Simulation summary

YSc3Ni4 (space group R-3m, rhombohedral); HISS; mean density of states in a window of roughly ±0.4 eV centred on E_F 0.477 states/eV per atom
InGaAs2, slab cut parallel to the (110) plane, t ≈ 8 Å, outermost As atoms replaced with P; hybrid DFT (HSE06); theoretical E_g (direct) 1.808 eV
Ag2SnTe3 (space group Cc, monoclinic), Sn_i[0] center, 36 atoms per supercell; DFT (PBEsol); greatest distance moved by any host atom 2.108 Å
CaLa2Ir, slab cut parallel to the (11-20) plane, about 8 Å thick, orientation given in the ordered crystal's axes, with strontium in place of the outermost calcium; hybrid DFT (HSE06); electron work function 2.77 eV
Sc2Ir5P2 (space group P4/mmm, tetragonal); hybrid DFT (HSE06); mean density of states in a window of roughly ±0.4 eV centred on E_F 0.250 states/eV per atom
B6N3P2As (space group P3m1), neutral N vacancy (site 2 of 3), 48-atom cell; hybrid DFT (HSE06); mean density of states in a window of roughly ±0.4 eV centred on E_F 0.071 states/eV per atom
LiTaRuSi(110) slab (space group F-43m, cubic), 6.4 Å thick; hybrid DFT (HSE06); theoretical bandgap energy 0.00 eV
HfSi2 (space group C2/c, monoclinic), Nb_Si center (next to 4 Hf and 4 Si), 1-in-20 replacement; r²SCAN+SOC; mean density of states in a window of roughly ±0.4 eV centred on E_F 0.322 states/eV per atom
Ti2NbAl9 (space group I4/mmm, tetragonal), Hf_Ti center, 1-in-8 replacement; TM (remark: doubtful: it includes the strain energy of another functional's geometry); substitution energy 0.15 eV
Te4O9 (space group R-3, rhombohedral), Ag_Te center (6-fold site), 1-in-8 replacement; rev-vdW-DF2; substitution energy 6.36 eV
VIr3(0001) slab (space group P6_3/mmc, hexagonal), 8.6 Å thick; DFT (r2SCAN); surface formation energy 2.81 J m⁻²
PdAl (space group P213); HISS; mean density of states in a window of roughly ±0.4 eV centred on E_F 0.223 states/eV per atom
TiCo2NiSi2 (space group Pmn2_1, orthorhombic), V_Co[0] center (4-fold site), 24 atoms per supercell; DFT (r2SCAN); average outward displacement of the defect's nearest neighbors -0.124 Å; greatest distance moved by any host atom 0.347 Å
WMoAl2 (space group P4mm); DFT (r2SCAN); average volume per atom 15.3 Å^3/atom
RuPt7Al8 (space group Pm-3m, cubic); DFT (LDA); theoretical bandgap energy 0.00 eV
Ni3PdCu (space group Cmcm); MACE-MPA-0 (machine-learned potential); aggregate shear-wave velocity V_S 2.812 km/s; Debye temperature Θ_D from the average sound velocity 407.9 K